Calculated properties

Within HSE06, Ag2CO3 (P21/m) (at 5 GPa) is found to have a calculated direct band gap of 2.797 eV.
Within HSE06, monoclinic SrOF (C2/m, monoclinic) (cell parameters taken from CaOF) is found to have a calculated direct band gap of 6.368 eV.
orthorhombic LaAlTa2O8 (Cmmm, orthorhombic) was studied in HSE06, where its calculated direct band gap equals 4.301 eV.
Within HSE06, Cs4AuCuAs2 (C2/m) (-0.75% uniaxial strain along [100]) is found to have a calculated direct band gap of 1.756 eV.